Simulation summary

Calculations on Ba3W2O9 (R-3c) with r2SCAN+rVV10 yield a crystal elongation from the Wulff construction of 1, an equilibrium morphology flatness of 1.32, an area fraction of the dominant facet family in the Wulff shape of 67 %, a Wulff-averaged surface energy of 0.68 J/m^2, a formation energy at a particle size of 5 nm of -2.895 eV/atom and a sphericity of the equilibrium crystal shape of 0.89.
With r²SCAN, we obtain for the V2Cd2O7 (110) surface (#12) (remark: on (110), next to Cd, O and V) a r2SCAN H2* dissociation barrier of 0.70 eV, a r2SCAN activation energy for H2 dissociation from the gas phase of 0.588 eV and a r2SCAN transition-state energy for H2 dissociation of 0.59 eV.
With r²SCAN, we obtain for the Co2La2Te (10-14) surface (#194) an electron work function of 3.2 eV.
With r2SCAN+D4, we obtain for the Bi2GeSe4 (10-14) surface (#160) (remark: may be polar) a specific surface energy of 0.5 J/m^2.
Calculations on the SnCdCuAgSe4 (211) surface (#82) with r2SCAN+rVV10 yield a specific surface energy of 0.6 J/m^2.
Calculations on Mo2O5 (#82) with r²SCAN (remark: the magnetic order is undecided) yield a largest local moment of 0.53 Bohr magnetons, a saturation magnetic polarisation Js of 0.03 T, a magnitude of the spin polarization at the Fermi level of 9 % and an energetic preference for ferromagnetism over the lowest-lying alternative ordering of 2 meV per magnetic atom.
Calculations on InEuN (#63) with r²SCAN yield a shear modulus of 50 GPa and a modulus of elasticity in tension of 124 GPa.
Calculations on Sc2Sr3O5Br2 (#139) with r²SCAN yield an incompressibility of 50 GPa.
With r²SCAN, we obtain for the NbTi2O5 (102) surface (#12) an electron work function of 3.3 eV.
With r²SCAN, we obtain for the BiPbAgTe3 (011) surface (#44) a ΔE_O* (r2SCAN) of 1.718 eV, an energy of adsorption of OOH (r²SCAN meta-GGA) of 4.05 eV and a ΔE(O*) − ΔE(OOH*) computed with r2SCAN of -2.34 eV.
Calculations on Al4GeO8 (C2/m) with HSE yield an ε(0) of 8.
With r²SCAN, we obtain for the (100) surface of ScNbO2 (P21/m) (remark: on (100), next to Nb and O) a r2SCAN H2* dissociation barrier of 0.96 eV, a r2SCAN activation energy for H2 dissociation from the gas phase of 0.859 eV, an adsorption energy ΔE_ads of H2 dissociated into neighboring fragments, calculated with r2SCAN of 0.33 eV and a r2SCAN transition-state energy for H2 dissociation of 0.86 eV.